DFT results

Q: What does HSE06 hybrid DFT give for a Sb dopant on a Si site (SbSi) (4-fold site) in orthorhombic La2AuCu4Si3 in #21 (1 of 9 replaced) (remark: doubtful: it includes the strain energy of another functional's geometry)?
A: The substitution energy E_sub is -0.67 eV.

Task: estimate the HSE06 hybrid DFT result for a Ti dopant on a Cr site (TiCr) in hexagonal Zr2Cr3Si in #194 (1 of 18 replaced).
Answer: substitution energy E_sub -0.56 eV

Task: estimate the rev-vdW-DF2 result for a Re dopant on a Cu site (ReCu) in Heusler TiCu2Al (1 of 16 replaced) (remark: doubtful: it includes the strain energy of another functional's geometry).
Answer: substitution energy E_sub 0.25 eV

Task: estimate the DFT (PBEsol) result for a Ca dopant on a Zn site (CaZn) in chalcopyrite ZnSnAs2 (1 of 8 replaced).
Answer: substitution energy E_sub -0.43 eV

Q: What does BEEF-vdW give for a Ti dopant on a Ta site (TiTa) in orthorhombic TaB in #63 (1 of 14 replaced) (remark: doubtful: it includes the strain energy of another functional's geometry)?
A: The substitution energy E_sub is -0.36 eV.

Task: estimate the PET-OMat-S (machine-learned potential) result for Ta substituting for Mo (site 1 of 2) in Nb4WMo3 in P4/mmm (1 in 12).
Answer: substitution energy E_sub 0.21 eV

Q: What does DFT (PBEsol) give for Ni substituting for Au in Y3AuZn2 in P-3m1 (1 in 6)?
A: The substitution energy E_sub is 1.06 eV.

Q: What does BEEF-vdW give for Sn substituting for Al in Ga3AlN4 in Fmm2 (1 in 4)?
A: The substitution energy E_sub is 4.83 eV.

Q: What does DFT (PBEsol) give for a Sc dopant on an Al site (ScAl) (6-fold site) in theta-Al2O3 (1 of 24 replaced)?
A: The substitution energy E_sub is -0.88 eV.

Task: estimate the PET-OMat-S (machine-learned potential) result for Co substituting for B (7-fold site) in α-B in R-3m (1 in 48).
Answer: substitution energy E_sub 1.55 eV

Task: estimate the PET-OMat-S (machine-learned potential) result for As substituting for Ga in B2 CoGa in Pm-3m (1 in 16).
Answer: substitution energy E_sub 0.88 eV

Task: estimate the r2SCAN meta-GGA result for a Si dopant on a Sb site (SiSb) (site 3 of 3) in monoclinic In2AsSb in #6 (1 of 6 replaced).
Answer: substitution energy E_sub 1.24 eV

Q: What does r2SCAN meta-GGA give for a Ga dopant on a Mg site (GaMg) in orthorhombic MgLaNO in #29 (1 of 8 replaced)?
A: The substitution energy E_sub is 2.18 eV.

Task: estimate the r²SCAN+rVV10 result for a Ta dopant on an Al site (TaAl) in rhombohedral perovskite LaAlO3 (1 of 8 replaced).
Answer: substitution energy E_sub 4.55 eV

Q: What does r2SCAN meta-GGA give for Rh substituting for Ti in Ti3Se4 in P63/m (1 in 12)?
A: The substitution energy E_sub is 2.58 eV.

Task: estimate the DFT-LDA result for Se substituting for S in RbTlS in P3m1 (1 in 9) (remark: doubtful: it includes the strain energy of another functional's geometry).
Answer: substitution energy E_sub 0.17 eV

Task: estimate the HSE06+D3(BJ) result for Sb substituting for S (site 3 of 3) in HfSn3S3Se5 in P3m1 (1 in 9) (remark: doubtful: it includes the strain energy of another functional's geometry).
Answer: substitution energy E_sub 2.42 eV

Task: estimate the DFT-LDA result for Br substituting for Se (3-fold site) in a sheet of As2Se3 (1 in 27) (remark: doubtful: it includes the strain energy of another functional's geometry).
Answer: substitution energy E_sub 0.59 eV

Q: What does DFT (PBEsol) give for Au substituting for Ag (site 1 of 7) in NiAg11Sn4 in Pmm2 (1 in 22)?
A: The substitution energy E_sub is -0.17 eV.

Q: What does r2SCAN meta-GGA give for a Ru dopant on a Rh site (RuRh) in rhombohedral Mg2RhAl3 in #166 (1 of 4 replaced)?
A: The substitution energy E_sub is 0.60 eV.

Task: estimate the DFT (PBEsol) result for a Cd dopant on an Au site (CdAu) in hexagonal SrAuSi in #187 (1 of 8 replaced).
Answer: substitution energy E_sub 0.96 eV

Task: estimate the PET-OMAD-S (machine-learned potential) result for an Ag dopant on a Mg site (AgMg) in rhombohedral BaMgCu2 in #166 (1 of 8 replaced).
Answer: substitution energy E_sub -0.06 eV

Q: What does DFT (PBEsol) give for a P dopant on a Sb site (PSb) in tetragonal Al5AsSb4 in #82 (1 of 16 replaced)?
A: The substitution energy E_sub is -0.65 eV.

Q: What does HSE06 hybrid DFT give for a S dopant on a Se site (SSe) in shandite-type Ni3In2Se2 (1 of 8 replaced)?
A: The substitution energy E_sub is -0.36 eV.